| compound | symmetry | method | direction-averaged hole mass m_h (harmonic mean) [m0] |
|---|---|---|---|
| MgPbSeTe | P3m1 | WC | 0.444 |